* gaseous SiH3(tBu), name: (tert-butyl)silane: binary-encounter-Bethe (BEB) theory on G0W0 levels//ωB97X-D3(BJ) (remark: not checked against measurements) total electron impact ionisation cross-section at 100 eV 15.6 Å², total electron impact ionisation cross-section at 200 eV 12.0 Å², total electron impact ionisation cross-section at 500 eV 6.88 Å², total electron impact ionisation cross-section at 1000 eV 4.13 Å²
* gaseous ReO2H, name: hydridodioxorhenium: binary-encounter-Bethe (BEB) theory on G0W0 levels//ωB97X-D3(BJ) (remark: not checked against measurements; a ground state's spin is unsure) total electron impact ionisation cross-section at 100 eV 8.24 Å², total electron impact ionisation cross-section at 200 eV 6.94 Å², total electron impact ionisation cross-section at 500 eV 4.29 Å², total electron impact ionisation cross-section at 1000 eV 2.65 Å²